With DFT-r2SCAN, we obtain for the 119Sn Mössbauer spectrum of Sc6SnSe3S2 (C2/m) a Sn Mössbauer shift δ (w.r.t. CaSnO₃ or SnO₂) of 1.95 mm/s, an electric quadrupole splitting at the tin nucleus of 0.47 mm/s, a V_zz(Sn) of -5.08 ×10²¹ V/m² and a η_Q(Sn) of 0.86.
Calculations on orthorhombic Zr₃PdPt₂In₂Ga (Amm2) with DFT-r2SCAN yield an elastic stiffness constant C11 of 184 GPa, an elastic stiffness constant C12 of 112 GPa, an elastic stiffness constant C13 of 126 GPa, an elastic stiffness constant C22 of 246 GPa, an elastic stiffness constant C23 of 103 GPa and an elastic stiffness constant C33 of 240 GPa.
Calculations on SrLaN2 (C2/m) with DFT-r2SCAN yield an elastic stiffness constant C11 of 122 GPa, an elastic stiffness constant C12 of 27.0 GPa, an elastic stiffness constant C13 of 25.2 GPa, an elastic stiffness constant C22 of 120 GPa, an elastic stiffness constant C23 of 35.9 GPa and an elastic stiffness constant C33 of 93.9 GPa.
Calculations on monoclinic C₁₄H₁₂N₂O₂ (Pc) with r²SCAN+rVV10 yield a first-neighbor distance r(H–O) of 1.02 Å, a first-neighbor distance r(C–H) of 1.08 Å, a first-neighbor distance r(C–O) of 1.23 Å, a first-neighbor distance r(C–N) of 1.30 Å and a C–C nearest-neighbor distance of 1.38 Å.